| Crystal | Space group | Functional | m$_e$* [m₀] |
|---|---|---|---|
| KZrSe$_2$F | P2$_1$/m | r²SCAN+rVV10 | 0.83 |
| CsYMgSe3 | P21/m | r²SCAN+rVV10 | 0.63 |
| BiRuS | P21/c | DFT (r2SCAN) | 0.52 |
| Sr(HSeO3)2 | P-1 | r²SCAN+rVV10 | 5.00 |
| NiZrF$_6$ | R$\bar{3}$ | r²SCAN+U | 30.00 |
| C$_{11}$H$_{10}$N$_2$O$_3$S | P$\bar{1}$ | r²SCAN+rVV10 | 2.70 |
| Pt$_3$TeO$_8$ | P6$_3$mc | DFT (r2SCAN) | 1.30 |
| HfVI6 | P-31m | r²SCAN+U+rVV10 | 2.70 |
| Cs$_2$NiCrS$_4$ | Fddd | r²SCAN+rVV10 | 4.10 |
| NaAuThTe$_3$ | Cmcm | r²SCAN+rVV10 | 0.77 |
| RbLiBaF4 | Cmcm | DFT (r2SCAN) | 0.59 |
| Nb$_9$O$_{21}$(AsO$_4$) | C2 | DFT (r2SCAN) | 1.30 |
| KZn₂(BO₃)Br₂ | R32, rhombohedral | DFT (r2SCAN) | 0.45 |
| Ba$_2$PuO$_5$(OH) | P1 | DFT (r2SCAN) | 27.00 |
| CoTcF6 | R-3 | r²SCAN+U | 16.00 |
| Cu$_2$MnAsO$_6$ | P1 | r²SCAN+U | 1.30 |
| K3PuV2O8 | P-3m1 | DFT (r2SCAN) | 1.80 |
| BaYAuTe$_3$ | P2$_1$/m | r²SCAN+rVV10 | 0.40 |
| MnSnF6 | Fm-3m | r²SCAN+U | 0.59 |
| K3AuO | Pm-3m | r²SCAN+rVV10 | 0.40 |
| C32H28MnO10 | P-1 | r²SCAN+rVV10 | 14.00 |
| COSCl2 | P21/c | r²SCAN+rVV10 | 2.10 |
| BaSrOSe | Pca21 | r²SCAN+rVV10 | 0.40 |
| cubic SrHfO$_3$ | - | DFT (r2SCAN) | 0.51 |